Within r²SCAN, Sn_Si in the film at the a-Ti0.62Si0.38/Si interface (sample 2, site 8, neighbors: 8 Ti, 1 Si) is found to have a volume expansion caused by the dopant of 4.58 Å^3, a residual ΔE after dopant removal of 0.0013 eV and a residual volume change after dopant removal (absolute value) of 0.33 Å^3.